gaseous Rh(OH)3⁻ (doublet, anion of: trihydroxorhodium) was studied in ωB97X-D3(BJ), where its distance from the Rh centre to the nearest ligand O atom equals 1.949 Å, its longest Rh–O distance from the central atom to a ligand equals 1.985 Å, its minimum bond angle θ(O–Rh–O) equals 93 deg and its largest ∠O–Rh–O equals 175 deg.